{"compound": "LaRu3Si2", "space_group": "No. 191", "system": "ε_biax = +1% in the (10-10) plane", "method": "PBE+SOC", "electronic density of states near the Fermi level (within about 0.2 eV) [states/eV per atom]": 0.963}
{"compound": "Cr2S2Se", "system": "sheet", "method": "DFT (PBEsol)", "electronic density of states near the Fermi level (within about 0.2 eV) [states/eV per atom]": 0.688, "highest spin magnetic moment among all atomic sites [Bohr magnetons]": 2.792}